Computed values

Mg2SiO4 (P-3m1), Ta substituting for Mg (site 1 of 2), 1 in 8 | LAK | net spin moment of the cell 3 μB | largest spin moment on one atom 1.994 μB
Ag2Au3Ba3 (Cmcm) | HSE06 | density of states within about 0.4 eV of the Fermi level 0.389 states/eV per atom
Sc2Se3 (R-3m), sheet, 2 layers | r2SCAN+D3(BJ) | electron affinity 4.93 eV
Hf4Se, (100) film, about 8 Å thick, with Ti for the outermost Hf | HSE12s | largest spin moment on one atom 1.424 μB
AgAl2CuTe4(100) surface (I-42m), 15.2 Å film | HSE06 | computed band gap 1.29 eV
AuPdSbSn(11-20) surface (P3m1), 8.4 Å film | LDA | density of states within about 0.2 eV of the Fermi level 0.443 states/eV per atom
Al2Au5Zn2(001) surface (C2/m), 20.7 Å film | PBEsol | computed band gap 0.00 eV
AlBa2O6Ru (R-3m) | PBEsol (remark: not the ground state) | largest spin moment on one atom 1.559 μB